When Ti on Si's site near the interface of SiO2 on Si3N4 (1.1 Å into the amorphous SiO2 from interface 2, at a site bonded to 1 N + 3 O) is calculated with HISS (remark: one site in one model; the same calculation in HSE06 missed its lab check), the (0/-1) charge transition level above the a-Si3N4 VBM is 2.92 eV.